First-principles data

* tetragonal BaAgInSn₂ (I4mm): DFT-r2SCAN absorption of a small sphere in water (400 to 700 nm) 17 μm²/μm³, absorption of a small sphere in water (700 to 1350 nm) 5.2 μm²/μm³
* monoclinic Sr₂CaMoO₆ (C2/m): DFT-r2SCAN mean electron mass 1.20 electron masses
* orthorhombic Ba₂PdGe (Amm2): DFT-r2SCAN density 5.80 g/cm³
* triclinic C₁₃H₁₅IO₄ (P1): r2SCAN+rVV10 electron mass (at 3° from b) 0.68 m_e, electron mass (at 4° from a) 10 m_e
* tetragonal Fe₃Rh₄Ge (P4/mmm): DFT-r2SCAN states at the Fermi level per eV per atom of its element (Fe 3d) 0.42, states at the Fermi level per eV per atom of its element (Rh 4d) 0.30, states at the Fermi level per eV per atom of its element (Ge 4s) 0.025, states at the Fermi level per eV per atom of its element (Ge 4p) 0.16
* Cu3MnO6 (P21/c): r2SCAN+U computed band gap 0.2 eV
* Ce4PuS10 (I4/m): r2SCAN shifted to the HSE06 gap refractive index at 589 nm (across c) 4.98, refractive index at 589 nm (along c) 4.89
* monoclinic PtGeO₄ (P2/m): DFT-r2SCAN r2SCAN gap without the coupling 0.39 eV